bare W(110), tris(dimethylamino)silane adsorbed on a full inhibitor layer of aniline (bound by aniline → C6H6N* + ½ H2; 2.7 per nm²), 1.48 nm² cell / r2SCAN+rVV10 / shortest Si–H distance between the molecule and an inhibitor (Si in the molecule, H in the inhibitor): 2.94 Å / vertical position of the precursor's Si atom relative to the topmost non-hydrogen atom of the unperturbed layer, positive above: 0.6 Å / sum of the Bader net atomic charges over the adsorbed molecule: 0.00 e
clean (111) surface of copper, SiH3(NSi2H6) adsorbed on a full inhibitor layer of aniline (bound by aniline → C6H6N* + ½ H2; 5.4 per nm²), supercell area of 1.48 nm² / r2SCAN+rVV10 / shortest Si–H distance between the molecule and an inhibitor (Si in the molecule, H in the inhibitor): 3.11 Å / vertical position of the precursor's Si atom relative to the topmost non-hydrogen atom of the unperturbed layer, positive above: 3.5 Å / sum of the Bader net atomic charges over the adsorbed molecule: 0.01 e